Task: estimate the r²SCAN+rVV10 result for the etch step (*O)3SiF + Cl2(g) → (*O)2SiClF + *OCl (Cl2 breaking the Si-O back bond) on a-SiO$_{2}$ with 4.1 surface OH sites per nm² (at the Si that starts bonded to F at 1.58, O at 1.60, O at 1.61 and O at 1.63 Å, whose 1.63 Å bond breaks, 1.45 nm² cell) (remark: one patch of a glass that a learned potential made; one site of one small amorphous model; the reference surface relaxed to a lower form; the surface is metastable, as it has a lower form; charges from the smooth valence density).
Answer: sum of the Bader charges of the atoms from the gas phase (products adsorbed) -0.50 e